Compound  Space group  Case  Functional  Remark  Result
amorphous InGaZnO_x (In/Ga/Zn molar ratio 1/2/1)  -  O atom (bonded to 1 In and 2 Ga; 2.83 Å from the defect) at interstitial H (charge -1; as H on metal; nearest metals Zn at 1.6 Å, Ga at 1.8 Å, In at 3.1 Å, Ga at 3.2 Å and Ga at 3.2 Å)  r²SCAN  not checked against measurements; a learned potential made the glass; usually not the lowest form at this charge; without the cell's charged background, about 0.2 eV higher per unit of positive charge; with the core hole its sign may differ  initial-state O 1s core-level binding energy shift relative to the O average in the defect-free film 0.20 eV; initial-state oxygen 1s core-electron binding energy minus that of the same atom without the defect 0.00 eV
dissociation step Mo(CO)4(a) → Mo(CO)3(a) + CO(a) on the Si-terminated (10-11) slab of hexagonal MoSi2  -  -  RPBE//rev-vdW-DF2  -  activation energy from the adsorbed reactant 0.11 eV
the reaction Ni(iPr-amd)2* → Ni(CH3CH(CH3)NC(CH3)NC(CH3)CH3)(iPr-amd)* + H* on Al/Ni-terminated NiAl(110) precovered with 21.9 Ni per nm²  -  1.64 nm² cell, iPr-amd: N,N'-diisopropylacetamidinate  harmonic transition-state theory on rev-vdW-DF2  this method missed its lab check on clean surfaces' barriers; the barrier may be far too high, as the path may not begin at the reactant's lowest pose; the surface itself rearranges; may be too fast, as any rise to the separated fragments isn't counted  base-10 logarithm of the forward reaction rate constant in s⁻¹ at 200 °C 3.2; base-10 logarithm of the forward reaction rate constant in s⁻¹ at 300 °C 4.7; base-10 logarithm of the forward reaction rate constant in s⁻¹ at 400 °C 5.8; base-10 logarithm of the reactive sticking coefficient at 300 °C 0.0
hydroxylated m-ZrO2(-111) with 4.5 bridging OH/nm²  -  reaction O-H* + Ru(tmm)(CO)3 → O-Ru(CO)3(tmm·H)* (Ru(tmm)(CO)3 = tricarbonyl(trimethylenemethane)ruthenium) at a full inhibitor layer of trimethoxy(propyl)silane (bound by Si(nPr)(OMe)3 + H* → SiC5H13O2* + CH4O; 2.3 per nm²), less one molecule per cell,, at a gas pressure of 10 Pa, in a 1.33 nm² simulation cell  transition-state theory on rev-vdW-DF2//r2SCAN+rVV10  not checked against measurements; from a constrained structure, not a true saddle; the true top may be higher; with estimated vibrations  Arrhenius activation energy Ea with the adsorbed state as initial state, T = 250 °C 1.14 eV; log10[k(250 °C)/s⁻¹] for the adsorbed precursor state reacting 1.6; log10 of the backward rate constant (s⁻¹) at 250 °C 9.5; lg(rf / s⁻¹) per site, reverse reaction excluded, T = 250 °C -3.2
rutile TiO2 supercell (8 formula units) with 4 Ge substituting for Ti  -  Cm (No. 8), one SQS, σij = 0, ideal rutile frame with a ≤ b  r2SCAN+rVV10  not checked against measurements  unit cell parameter a 4.498 Å; lattice parameter b 4.498 Å; unit-cell edge length c 2.918 Å; volume per formula unit 29.52 Å3; largest cell-angle deviation Δθ_max from 90° 0.2 deg
anatase TiO2  I41/amd  Fe on Ti's site, charge -2, spin 2, about D2d symmetry, nucleus: Ti with 6 O at 1.87 to 2.02 Å, 3.02 Å from the atom with the most spin, mean of 4 alike  PBEsol on HSE06 geometries  hardly checked against measurements for such a metal  ⁴⁷Ti Fermi contact term a_iso -0.65 MHz; A_dip(⁴⁷Ti) (A∥ = A_iso + 2A_dip) -0.26 MHz
theta-aluminum(III) oxide  -  Al vacancy, charge +1, spin 1, on the Al site with 4 O at a mean 1.77 Å, about C1 symmetry, nucleus: O with 3 Al at 1.76 to 1.84 Å, 7.72 Å from the atom with the most spin  DD-PBE0 on HSE06 geometries  the state is in doubt  ¹⁷O A_iso -2.88 MHz; ¹⁷O anisotropic HFCC A_aniso (A∥ = A_iso + 2A_aniso) -1.80 MHz; eQV_zz/h at the ¹⁷O nucleus 4.17 MHz; spin-up minus spin-down electron count in the atom's Voronoi cell 0.017 electrons
electron-impact ion-pair formation of Pb⁺ and Cl⁻ from gas-phase PbCl  -  -  PBE0-D3(BJ)//ωB97X-D3(BJ)  not checked against measurements  thermochemical threshold at 0 K 6.81 eV
interstitial H in a stack of orthorhombic Hf0.5Zr0.5O2 between W(001) electrodes with 6.0 more O per nm²  -  3.1 Å deep in the electrode from interface 2, areal density 7.5×10¹³ cm⁻²  HSE06  one site in one model  Bader effective charge of the H atom (negative = electrons gained) -0.56 e
PH2 on Ru(0001)  -  -  rev-vdW-DF2  this method missed its lab check  ΔEf [PH3(g)/H2(g) reference] -2.22 eV
V_O containing one H in amorphous In_1Ga_4Zn_1O_x  -  charge -1, H coordinated to Ga at 1.53 Å, nearest-neighbour O of H at 2.50 Å  r²SCAN  a learned potential made the glass; this method's wavenumbers just missed their lab check  frequency of the highest harmonic H mode 2087 cm⁻¹; net charge on H by Bader partitioning -0.41 e
native tungsten oxide, modeled as amorphous WO3 with 4.1 OH groups per nm², relative to amorphous SiO2 with 4.1 OH groups per nm²  -  initial uptake of dicarbonyl(cyclopentadienyl)(ethyl)ruthenium with no inhibitor, p_precursor = 10 Pa  transition-state theory on rev-vdW-DF2//r2SCAN+rVV10 (no better than guessing on published processes)  this method missed its lab check on sticking probabilities; first steps on ideal surfaces, not a film's selectivity; one patch of a glass that a learned potential made; the slab has a lower form; this approach missed its lab check on selectivity; uptake on SiO2 is rough; uptake on oxidised W may be too low  log₁₀ of the uptake selectivity ratio, oxidized W over SiO2, at 150 °C 1.3; log₁₀ of the uptake selectivity ratio, oxidized W over SiO2, at 250 °C 1.1; log₁₀ of the uptake selectivity ratio, oxidized W over SiO2, at 350 °C 0.9